Computed values

- Sr2ZnGeN [P21/m]: PET-OMat-S (machine-learned potential) polycrystalline shear modulus in the Voigt-Reuss-Hill approximation 27.86 GPa, Young's modulus E in the Hill approximation 69.37 GPa, Poisson's ratio (Hill) 0.245, longitudinal acoustic velocity (polycrystalline average) 4.247 km/s, transverse elastic wave velocity in the polycrystal 2.468 km/s, Debye temperature from elastic wave velocities 283.6 K
- trigonal SrScAg2Ga2 [P-3m1], under uniaxial strain of +2.25% in the [0001] direction, other dimensions fixed: r²SCAN density of states within about 0.2 eV of the Fermi energy 0.489 states/eV per atom, strain-induced change in total energy 3.197 meV per atom, σ (uniaxial, tension positive) 1.987 GPa
- trigonal Pb2MnO3 [P-3m1]: r²SCAN formation energy -1.2 eV/atom
- monoclinic PdNi7Si8 [Cm], +2% biaxial strain parallel to (010), zero out-of-plane strain: r²SCAN mean nearest-neighbor separation 2.307 Å, shortest bond length from Ni to its first coordination sphere 2.274 Å, maximum distance from Ni to its first-shell neighbors 2.772 Å
- tetragonal Co3Ga2 [P4/mmm]: r²SCAN (remark: doubtful) magnetic moment 0.6 μB/atom
- monoclinic Ta5W2 [C2/m], under biaxial strain of -1.5% in the (001) plane: PET-OMat-S (machine-learned potential) strain-induced change in total energy 6.604 meV per atom, mean in-plane stress σ∥ (positive = tensile) -4.093 GPa
- trigonal TaMoS2Te2 [P3m1]: r2SCAN-L (remark: doubtful: it includes the strain energy of another functional's geometry) formation energy -0.6 eV/atom
- cubic Co2AlSi [Fm-3m], opposite spins on successive (110) layers: GGA-PBEsol magnetic moment 0.0 μB/atom
- monoclinic LaPt4CuGa2 [C2/m]: GGA-PBEsol (remark: doubtful: it relaxed to a cell whose proportions differ from the given one's by over 8%) density of states within about 0.2 eV of the Fermi energy 0.425 states/eV per atom
- trigonal FePtPd2 [P3m1], lattice parameters set to FeCoPd2 values: GGA-PBEsol density of states within about 0.2 eV of the Fermi energy 0.969 states/eV per atom, Fermi velocity averaged over the Fermi surface 3.498 10⁵ m/s, spin polarization ratio near the Fermi energy 14.87 %, max. atomic spin moment ms 2.754 μ_B
- Lu3O4Br [P4/mmm]: GGA-PBEsol volume per atom 16 Å^3/atom
- orthorhombic Ag5Al7 [Amm2]: EAM (force field) (remark: doubtful: it relaxed to a cell whose proportions differ from the given one's by over 8%) bulk elastic modulus 102 GPa
- tetragonal Y2Pt2In [P4/mbm]: GGA-PBEsol (remark: doubtful) density of states within about 0.2 eV of the Fermi energy 0.528 states/eV per atom
- hcp Ru [P63/mmc], +1.6% biaxial strain in the (0001) plane, other dimensions held: GFN1-xTB (tight binding) lowest optical phonon frequency at Γ (imaginary shown as negative) 149.5 cm⁻¹
- triclinic C26H12Se8 [P-1]: PET-MAD-S 1.6+D3(BJ) (machine-learned potential) volume per atom 14 Å^3/atom
- C6H8Al2O4 [P-1], at 1.5 GPa: LC-ωPBE calculated Eg^dir 9.764 eV